At the r2SCAN meta-GGA level, AgCuF3 (P-1) shows a hole mass (at 2° from c) of 4.2 m_e, a hole mass (at 43° from b) of 6.5 m_e and a hole mass (at 43° from the normal to the bc plane) of 7.2 m_e.
According to r2SCAN+rVV10, C24H12F8I2N6O2 (P-1) has a hole mass (at 25° from [10−1]) of 11 m_e, a hole mass (at 24° from [101]) of 26 m_e and a hole mass (at 11° from b) of 47 m_e.
According to r2SCAN+rVV10, UP2S7 (Fddd) has a hole mass (along c) of 3.1 m_e, a hole mass (along b) of 3.6 m_e and a hole mass (along a) of 5.3 m_e.
According to r2SCAN+rVV10, KZnPS4 (P21/m) has a hole mass (along b) of 0.68 m_e, a hole mass (at 12° from the normal to the bc plane) of 2.4 m_e and a hole mass (at 12° from c) of 7.5 m_e.
According to r2SCAN+rVV10, NpEr2Cs2Se6 (C2/m) has a hole mass (at 3° from a) of 2.3 m_e, a hole mass (along b) of 11 m_e and a hole mass (at 3° from the normal to the ab plane) of 29 m_e.
At the r2SCAN+rVV10 level, InPSe2S2 (C2) shows a hole mass (at 14° from c) of 0.70 m_e, a hole mass (along b) of 0.71 m_e and a hole mass (at 14° from the normal to the bc plane) of 1.1 m_e.
According to r2SCAN+U, WCrO4 (Pc) has a hole mass (along a) of 1.2 m_e, a hole mass (along b) of 2.4 m_e and a hole mass (along c) of 6.5 m_e.
According to r2SCAN meta-GGA, MoSr3O6 (P1) has a hole mass (at 13° from a) of 30 m_e.